Computed values

defect chalcopyrite zinc indium telluride | r2SCAN+rVV10 | mass density 5.72 g/cm3 | E_hull (compound itself excluded from the hull) -25 meV atom⁻¹ | cohesive energy (E_coh) 2.90 eV per atom [measured: density = 5.83 g/cm³ (defect chalcopyrite)]
YBi₂O₄Cl (P4/mmm) | r2SCAN meta-GGA | O p-orbital contribution to the top of the valence band 64 %